DFT results

- ThNi (I41/amd): PBE total magnetic moment per atom 0.00 Bohr magnetons per atom
- rhombohedral Ac3SbSe3 (R3c): r2SCAN+rVV10 total magnetic moment per atom 0.00 Bohr magnetons per atom
- brannerite-type zinc metavanadate: r2SCAN+U total magnetic moment per atom 0.00 Bohr magnetons per atom
- SrSnF6 (R-3): r2SCAN total magnetic moment per atom 0.00 Bohr magnetons per atom
- monoclinic LaThB2C2 (P21/m): r2SCAN total magnetic moment per atom 0.00 Bohr magnetons per atom
- triclinic NiRhSb2Te2 (P-1): PBEsol total magnetic moment per atom 0.00 Bohr magnetons per atom
- NaMgVO4 (Pnma): r2SCAN total magnetic moment per atom 0.00 Bohr magnetons per atom
- tetragonal cesium calcium aluminum germanide CsCaAl4Ge4 (P4/mmm): PBE total magnetic moment per atom 0.00 Bohr magnetons per atom
- tetragonal potassium nickel thallium sulfide KNi5TlS2 (P4/mmm): PBE total magnetic moment per atom 0.00 Bohr magnetons per atom
- orthorhombic Sn2TeO7 (C2221): r2SCAN+rVV10 total magnetic moment per atom 0.00 Bohr magnetons per atom
- BaTaN2 (R-3m): PBE total magnetic moment per atom 0.00 Bohr magnetons per atom
- rhombohedral SnGeO3 (R-3): HSE06+D3 total magnetic moment per atom 0.00 Bohr magnetons per atom
- orthorhombic NaGaIBr (Cmcm): r2SCAN+rVV10 total magnetic moment per atom 0.00 Bohr magnetons per atom
- tetragonal scandium antimonide Sc2Sb (P4/nmm): r2SCAN+rVV10 (remark: the magnetic order is undecided) total magnetic moment per atom 0.13 Bohr magnetons per atom
- orthorhombic plutonium iron carbide PuFeC2 (Amm2): r2SCAN total magnetic moment per atom 0.94 Bohr magnetons per atom
- tetragonal zinc gold iodide ZnAu2I4 (I41/a): r2SCAN+rVV10 total magnetic moment per atom 0.00 Bohr magnetons per atom